According to DFT (PBEsol), tetragonal copper palladium arsenide CuPd5As (P4/mmm, #123) has an incompressibility of 180 GPa.